DFT results

Formula & Space group & Case & Functional & Remark & Energy of substitution [eV] \\
\hline
rhombohedral Y$_{2}$Sc$_{3}$In$_{2}$N$_{7}$ & R3m & substitutional arsenic on the nitrogen site (AsN) (site 3 of 7), 1 in 21 & GGA-PBEsol & doubtful: it relaxed to a cell whose proportions differ from the given one's by over 8% & 3.48 \\